Simulation summary

S on C's site next to a vacancy of Si in 4H-SiC (P63mc) (4H polytype, charge -1, spin 1/2, on the hexagonal site of C and the quasi-cubic site of Si, about C1 symmetry, nucleus: C with 3 Si at 1.79 Å, 3.41 Å from the atom with the most spin) was studied in DFT-HSE06, where its isotropic ¹³C hyperfine coupling constant equals 7.74 MHz, its ¹³C anisotropic hyperfine parameter b (A∥ = a + 2b) equals 3.36 MHz, its ∫(ρ↑ − ρ↓) dV over the atom's Voronoi cell equals 0.033 electrons, its spin-up minus spin-down s occupation in the atom's PAW sphere equals 0.002 electrons and its integrated p spin density inside the atomic PAW sphere equals 0.017 electrons. Within DD-PBE0 on HSE06 geometries, Mg on C's site next to S on C's site in C (Fd-3m) (charge -1, spin 1/2, about Cs symmetry, nucleus: C with 3 C at 1.52 to 1.54 Å and 1 S at 1.71 Å, 1.71 Å from the atom with the most spin, mean of 2 alike) (remark: this charge is never the stable one; probably depends on the cell's size) is found to have an isotropic ¹³C hyperfine coupling constant of 31.9 MHz, a ¹³C anisotropic hyperfine parameter b (A∥ = a + 2b) of 0.97 MHz and a ∫(ρ↑ − ρ↓) dV over the atom's Voronoi cell of 0.020 electrons.